At the r2SCAN+rVV10 level, GaSe$_{2}$ (P1) shows a phonon free energy F$_{ph}$(200 K) of 0.0 meV/atom.
At the r²SCAN level, BaGa$_{2}$SiS$_{6}$ (P1) shows a phonon free energy F$_{ph}$(298 K) of -3 meV/atom.
At the r2SCAN+U level, Cr(SO4)F (C2/c) shows a phonon free energy F$_{ph}$(600 K) of 0.0 meV/atom.
According to r2SCAN+rVV10, PdSe6Br2 (P-1) has a phonon free energy F$_{ph}$(200 K) of -9 meV/atom.
At the r2SCAN+rVV10 level, MgHgSe$_{2}$ (Cm) shows a phonon free energy F$_{ph}$(200 K) of -9 meV/atom.
At the r²SCAN level, BaF$_{4}$ (P2$_{1}$/m) shows a phonon free energy F$_{ph}$(298 K) of -8 meV/atom.
At the r2SCAN+rVV10 level, ZnSnSbAs (R3m) shows a phonon free energy F$_{ph}$(200 K) of -6 meV/atom.
According to r2SCAN+rVV10, ZnSnAs$_{2}$ (P$\bar{4}$m2) has a phonon free energy F$_{ph}$(200 K) of 3 meV/atom.
According to r2SCAN+rVV10, NiN2Se2 (C2/m) has a phonon free energy F$_{ph}$(298 K) of -3 meV/atom.
According to r²SCAN, Ag5AuF8 (I-4) has a phonon free energy F$_{ph}$(200 K) of 2 meV/atom.
According to r2SCAN+rVV10, Cd$_{5}$TeS$_{4}$ (R3m) has a phonon free energy F$_{ph}$(200 K) of -3 meV/atom.